Compound; Space group; Case; Theory; Remark; Isotropic ⁹¹Zr hyperfine coupling a [MHz]
monoclinic ZrO2; P21/c; Ga on Zr's site next to Sc on Zr's site, charge -1, spin 1/2, about C1 symmetry, nucleus: Zr with 7 O at 2.05 to 2.27 Å, 3.68 Å from the atom with the most spin; HSE06; "this charge is never the stable one; the isotropic part is numerically unsure by about 3 MHz; the isotropic part lacks core polarization"; 0.76